{"formula": "ZnS", "sg": "P3m1", "experiment": "ZnS (β (cubic)): band gap = 3.6 eV (direct)", "xc": "DFT-HSE06", "calculated energy band gap [eV]": 3.41}
{"formula": "TbTmGeCl2", "sg": "P3m1", "xc": "DFT-HSE06", "remark": "4f levels left out", "calculated energy band gap [eV]": 0.36}
{"formula": "La2AgAu", "sg": "Pmn21", "xc": "DFT-r2SCAN", "calculated energy band gap [eV]": 0.00}
{"formula": "Sr5Ca2Sn3N2", "sg": "Cmmm", "xc": "DFT-HSE06", "calculated energy band gap [eV]": 0.00}
{"formula": "In3SBr7", "sg": "P3m1", "xc": "DFT-HSE06", "calculated energy band gap [eV]": 3.29}
{"formula": "ErRhSi", "sg": "Pnma", "xc": "DFT-r2SCAN", "remark": "4f levels left out", "calculated energy band gap [eV]": 0.00}
{"formula": "RuBi4Br2", "sg": "C2/m", "xc": "r2SCAN+rVV10", "calculated energy band gap [eV]": 0.57}
{"formula": "K3IrF7", "sg": "Cm", "xc": "DFT-HSE06", "calculated energy band gap [eV]": 2.27}
{"formula": "SrHg2F8", "sg": "I422", "xc": "DFT-HSE06", "calculated energy band gap [eV]": 2.35}
{"formula": "MgSb2Te4", "sg": "C2/m", "xc": "DFT-HSE06", "calculated energy band gap [eV]": 0.92}
{"formula": "Cs8Au5At", "sg": "I-4", "xc": "DFT-r2SCAN", "calculated energy band gap [eV]": 0.00}
{"formula": "Li7CrN4", "sg": "P42/nmc", "xc": "DFT-HSE06", "calculated energy band gap [eV]": 1.66}